gas-phase reaction SeEt2 + HF → SeEtF + C2H6 | transition-state theory on PBE0-D3(BJ) (remark: not checked against measurements; the barrier from the reactants' complex may be much higher) | log10 of the pseudo-first-order rate constant in s⁻¹ at 100 Pa of co-reactant and 200 °C: -28.1 | log10 of the pseudo-first-order rate constant in s⁻¹ at 100 Pa of co-reactant and 300 °C: -22.6 | log10 of the pseudo-first-order rate constant in s⁻¹ at 100 Pa of co-reactant and 400 °C: -18.7
the gas-phase reaction In(OiPr)3 + H2O → In(OH)(OiPr)2 + iPrOH | transition-state theory on CCSD(T)//PBE0-D3(BJ) (remark: not checked against measurements; the saddle lies below the separated products; the reactants first form a complex; the barrier from the reactants' complex may be much higher) | log10 of the pseudo-first-order rate constant in s⁻¹ at 100 Pa of co-reactant and 300 °C: 6.7 | log10 of the pseudo-first-order rate constant in s⁻¹ at 100 Pa of co-reactant and 400 °C: 6.1
gas-phase reaction MoO2(acac)2 + H2 → MoO2H(acac) + Hacac, acac: acetylacetonato | transition-state theory on PBE0-D3(BJ) (remark: not checked against measurements) | log10 of the pseudo-first-order rate constant in s⁻¹ at 100 Pa of co-reactant and 200 °C: -10.6 | log10 of the pseudo-first-order rate constant in s⁻¹ at 100 Pa of co-reactant and 300 °C: -8.0 | log10 of the pseudo-first-order rate constant in s⁻¹ at 100 Pa of co-reactant and 400 °C: -6.1
the gas-phase reaction ZrI4 + H2O → ZrI3(OH) + HI | transition-state theory on PBE0-D3(BJ) (remark: not checked against measurements; the barrier from the reactants' complex may be much higher) | log10 of the pseudo-first-order rate constant in s⁻¹ at 100 Pa of co-reactant and 200 °C: 1.0 | log10 of the pseudo-first-order rate constant in s⁻¹ at 100 Pa of co-reactant and 300 °C: 1.5 | log10 of the pseudo-first-order rate constant in s⁻¹ at 100 Pa of co-reactant and 400 °C: 1.8